Computed values

NiPt7 [Fm-3m], (111) surface by RPBE -> non-dissociative H$_{2}$O adsorption energy with the RPBE functional -0.25 eV
alpha-lithium iridate by r²SCAN -> density ρ 7.87 g/cc, decomposition energy ΔE$_{d}$ (compound minus competing phases) -4 meV atom⁻¹, crystal binding energy relative to isolated atoms 4.69 eV per atom